{"compound": "amorphous-phase Hf2Si2O5N2", "system": "reaction Si-O + HF → Si-F + H-O of one molecule with one Si-O bond, at one 1.59 Å bond picked as typical, with the attacked Si bonded to 2 O and 2 N, and the leaving O to 1 Si and 1 Hf at an angle of 171° to the bond, in the product", "method": "r²SCAN+rVV10", "remark": "a learned potential made the glass; other bonds change too; the attacked bond doesn't fully break", "r(Si_attacked–O_leaving) [Å]": 1.75, "distance from the molecule-derived F to the attacked Si site [Å]": 1.74, "distance between the attacking molecule's fluorine and the transferring hydrogen [Å]": 3.18, "distance d(O–H) between the leaving and transferred atoms [Å]": 0.98}
{"compound": "gas-phase reaction Zn(tBu)2 → Zn(tBu) + tBu", "method": "a collision-limit estimate on CCSD(T)//PBE0-D3(BJ)", "remark": "not checked against measurements", "log10 of the upper limit to the high-pressure-limit rate constant (s⁻¹) at 200 °C": -8.0, "log10 of the upper limit to the high-pressure-limit rate constant (s⁻¹) at 300 °C": -3.0, "log10 of the upper limit to the high-pressure-limit rate constant (s⁻¹) at 400 °C": 0.4}
{"compound": "Ruddlesden-Popper Sr2TiO4", "system": "(001) film at 0% biaxial strain, space group I4/mmm, the ideal Ruddlesden-Popper cell's axes a ≤ b, single domain at 0 K and fixed strain", "method": "PBEsol", "remark": "the same calculation in r2SCAN+rVV10 missed its lab check", "ΔD/(ε_0 ΔE) normal to the film between E = ±1 MV/cm": 19.8, "P_ind normal to the film (E = 1 MV/cm) [μC/cm²]": 1.67, "volumetric energy storage density (ESD) at 1 MV/cm applied across the film thickness [J/cm³]": 0.83}
{"compound": "clean Si(001)-(2×1) surface", "system": "band of the Sn-H stretch of SnH3 bonded to Si (the lower in wavenumber of 2 such; one mode per cell) at the reacting site after the step SnH4(g) → SnH3* + H* (at the two atoms of one dimer (bare Si and bare Si)), 2.4 nm² surface cell", "method": "PBEsol", "remark": "the product may have lower forms", "ω_harm [1/cm]": 1818}
{"compound": "low-density non-crystalline InGaZnO4 (mass density 4.75 g/cm³)", "system": "O atom (bonded to 1 In, 1 Ga and 1 Zn; 3.46 Å from the defect) at interstitial H (charge -1; as H on metal; nearest metals Ga at 1.5 Å, Ga at 3.2 Å and In at 4.0 Å)", "method": "HSE06 on r²SCAN geometries", "remark": "such values missed their lab check; a learned potential made the glass; usually not the lowest form at this charge", "¹⁷O quadrupolar coupling constant C_Q [MHz]": 3.22}
{"compound": "γ′-Pt3Al", "system": "r²SCAN geometry", "method": "r²SCAN with spin–orbit coupling", "remark": "the lattice has imaginary phonons at 295 K in one or more functionals", "⟨v_F⟩ [×10⁵ m/s]": 3.92}
{"compound": "free-standing HfO2 slab (parent phase: polar orthorhombic Pca21, orientation: (001), cation layers: 6)", "system": "polarization axis c, 1×2 in-plane supercell with 2 OH⁻ bound to the positively poled face and 2 H⁺ to the negatively poled face, 1 Si replacing Hf per 52 Å² in the latter's outermost cation layer", "method": "r²SCAN on r²SCAN+rVV10 geometries", "remark": "the same calculation in r2SCAN+rVV10 missed its lab check; includes a lasting rearrangement of the host", "Si segregation energy relative to the slab centre (negative if favourable) [eV per Si]": -2.243}
{"compound": "monoclinic hafnia", "space_group": "P2_1/c", "system": "chromium on the hafnium site (Cr_Hf), total spin moment of 3 μB in the -1 charge state and 4 μB in the -2 charge state", "method": "r2SCAN", "remark": "one vibration describes it poorly; such values missed their lab check", "Huang–Rhys S of the final charge state -1 after a vertical transition at the geometry of charge state -2": 57, "energy of the effective phonon mode at charge -1, 1D configuration coordinate for the -1/-2 transition [meV]": 33, "energy of the effective phonon mode at charge -2, 1D configuration coordinate for the -1/-2 transition [meV]": 21}
{"compound": "near-interface oxygen vacancy in a-Al2O3/a-InGaZn4O7", "system": "0.1 Å from interface 1 on the amorphous Al2O3 side", "method": "r2SCAN", "remark": "one site in one model; one charge is only metastable; a nearby site is lower; a lower state of another sort isn't counted; a lower structure may be missing; the same calculation in HSE06 missed its lab check", "thermodynamic charge-state transition energy (+2/+1) measured from the valence band top of amorphous InGaZn4O7 [eV]": 2.27, "thermodynamic charge-state transition energy (+2/0) measured from the valence band top of amorphous InGaZn4O7 [eV]": 1.81}
{"compound": "clean TiN(100)", "system": "surface Ti atom (bonded to 5 N, and to O of the adsorbate; 0.1 Å below the adsorbate-free surface's top heavy atom; one of 4 alike) beside intact adsorbed W(CO)6, θ = 0.86 nm⁻²", "method": "PBEsol ΔSCF on r²SCAN+rVV10 geometries", "remark": "its lab check passed, but had no case like this", "Ti 2p3/2 binding energy shift relative to the substrate peak [eV]": 0.17}
{"compound": "gaseous ZrCpH3", "system": "name: (cyclopentadienyl)trihydridozirconium", "method": "binary-encounter-Bethe (BEB) theory on Hartree-Fock orbitals with an ωB97M-V threshold", "remark": "not checked against measurements; Hartree-Fock's electronic state may differ from DFT's", "σ_ion (total, electron impact, 10 eV) [Å²]": 0.0863, "σ_ion (total, electron impact, 12 eV) [Å²]": 1.14, "σ_ion (total, electron impact, 15 eV) [Å²]": 3.22, "σ_ion (total, electron impact, 20 eV) [Å²]": 6.83, "σ_ion (total, electron impact, 30 eV) [Å²]": 11.7, "σ_ion (total, electron impact, 50 eV) [Å²]": 15.5}
{"compound": "wurtzite gallium(III) nitride", "space_group": "P6_3mc", "system": "nickel interstitial defect (Ni_i), charge +1, spin 1/2, about Cs symmetry, nucleus: Ni with 3 N at 1.92 to 1.98 Å and 6 Ga at 2.31 to 2.46 Å, part of the defect and with the most spin", "method": "HSE06", "remark": "transition-metal guests' couplings missed their lab check; the orbital term is left out, and may be large", "⁶¹Ni anisotropic hyperfine coupling (A_∥ − A_iso)/2 [MHz]": 81.8}
{"compound": "an adlayer of RuCp on Ru(10-11)", "system": "0.93 nm² cell", "method": "optB88-vdW//rev-vdW-DF2", "remark": "not checked against measurements", "ΔE_f per adsorbate at 1.1 nm^-2 vs. Ru(s), CH4(g), H2(g), mean [eV]": 4.25, "ΔE_f per adsorbate at 2.2 nm^-2 vs. Ru(s), CH4(g), H2(g), mean [eV]": 4.29, "ΔE_f per adsorbate at 3.2 nm^-2 vs. Ru(s), CH4(g), H2(g), mean [eV]": 4.35, "ΔE_f per adsorbate at 4.3 nm^-2 vs. Ru(s), CH4(g), H2(g), mean [eV]": 4.96}
{"compound": "the reaction SiHF2* → SiHF* + F* on Si-terminated tetragonal WSi2(112)", "method": "harmonic transition-state theory on optB88-vdW//rev-vdW-DF2", "remark": "the same calculation in rev-vdW-DF2 missed its lab check on barriers; the surface itself rearranges; no saddle, as the path falls straight to the products", "decadic logarithm of the forward rate coefficient in s⁻¹ at 200 °C": 7.9, "decadic logarithm of the forward rate coefficient in s⁻¹ at 300 °C": 8.6, "decadic logarithm of the forward rate coefficient in s⁻¹ at 400 °C": 9.0, "base-10 logarithm of the per-site reverse rate constant in s⁻¹ at 300 °C and unit coverages": 7.3}
{"compound": "amorphous In-Ga-Zn oxide (In:Ga:Zn = 2:1:3)", "system": "O atom (bonded to 3 In and 1 Ga; 3.98 Å from the defect) at an O vacancy (charge 0; the missing O was bonded to 2 In and 1 Zn; nearest metals Zn at 1.7 Å, In at 1.9 Å, In at 2.1 Å, In at 3.3 Å and Zn at 3.5 Å)", "method": "HSE06 on r²SCAN geometries", "remark": "such values missed their lab check; a learned potential made the glass; it may ionize in a larger cell", "¹⁷O quadrupolar coupling constant C_Q [MHz]": 2.30}
{"compound": "Ni(CH2N5)(H2O)5+ + CH2N5- = Ni(CH2N5)2(H2O)4 + H2O (aqueous)", "system": "ligand, in any protonation state: 5-aminotetrazolate", "method": "ωB97M-V/SMD//B3LYP-D4 with 12 explicit outer waters", "remark": "this method missed its lab check; the method's mean absolute error on like measurements is 1.8 log units", "lg K for complex formation at 25 °C": 2.9, "standard Gibbs free energy change for the reaction at 25 °C [kJ mol⁻¹]": -16.6}